Simulation summary

ordered KTe0.5Se1.5 in P2_1/c, #14, Sb at the Se position (Sb_Se) (site 3 of 3), on 1 of 12 sublattice sites by r2SCAN → mean distance from the doped site to its nearest neighbour 2.520 Å, change in volume per atom 1.338 %
Fe2Ge in P-62m by PBEsol → transverse speed of sound in a polycrystal 2.537 km/s, elastic Debye temperature 371.8 K
V3W5(110) in P4/mmm, #123, t_film = 6.5 Å by HSE06 (remark: doubtful: it includes the strain energy of another functional's geometry) → surface energy 3.61 J/m²
ordered In0.75Al0.25P0.75As0.25 in Pmm2, #25 by r2SCAN+D4 → calculated widest gap near the Fermi level 1.270 eV, calculated gap between filled and empty levels 1.270 eV
LaPd4Sn2(101) in I4/mcm, #140, t_film = 14.6 Å by r2SCAN → surface energy 1.19 J/m²
CrPt6In in P4/mmm by r2SCAN → density of states within about 0.4 eV of the Fermi level 0.884 states/eV per atom, spin polarisation near the Fermi level 38.24 %, largest spin moment on one atom 3.098 μB
Rh5Al(010) in Cmmm, #65, t_film = 11.4 Å by LDA → density of states within about 0.2 eV of the Fermi level 1.203 states/eV per atom
SrCaRhGa(11-20) in R3m, #160, t_film = 4.3 Å by HSE06 (remark: doubtful) → density of states within about 0.2 eV of the Fermi level 0.513 states/eV per atom
CsInBr3 in I4/mmm, #139, Cd at the In position (Cd_In) (site 1 of 2), on 1 of 6 sublattice sites by HSE06 → calculated widest gap near the Fermi level 0.380 eV, calculated gap between filled and empty levels 0.000 eV
ScTi2VO6 in R3, #146, neutral Sc vacancy (Vac_Sc), 40-atom simulation cell, with respect to the elemental phases by PBEsol → formation energy 3.46 eV
Co3Ni(0001) in P6_3/mmc, #194, t_film = 7.9 Å by r2SCAN → work function 4.92 eV
IrSb2(010) in P2_1/c, #14, t_film = 6.6 Å by LDA (remark: doubtful: it includes the strain energy of another functional's geometry) → surface energy 1.36 J/m²